{"formula": "Si in a subsurface interstitial site below the Al-terminated (110) face of TiAl in the γ phase", "case": "indices of the four-atom cell, 1.5 Si atoms/nm², most stable site 2.15 to 5 Å deep", "xc": "rev-vdW-DF2", "remark": "this method missed its lab check on pure metals; a whole plane shifted sideways, so it may depend on the slab's size; metastable, as a structure with a displaced host atom lies over 1 eV lower; reference state: metastable, as a structure with a displaced host atom lies lower", "energy relative to Si on the surface [eV]": 2.86}